crystal  space group  case  theory  remark  relaxed ΔW_sep per W atom (bulk-to-surface E_seg, negative if embrittling) [eV]  change in relaxed work of separation ΔW_sep/W_sep,0 relative to the pure crystal [%]  ideal work of separation to form two relaxed surfaces [J/m²]
TiN  Fm-3m  cleavage through a sheet of W on Ti sites in the (100) plane, 2.79 W per nm² or 1 per 4 primitive cells of the plane, neutral cell, cut between atomic planes 2.12 Å apart, with Ti and N outermost on both sides  r2SCAN+rVV10 on r2SCAN geometries  not checked against measurements  -0.12  -1.5  3.52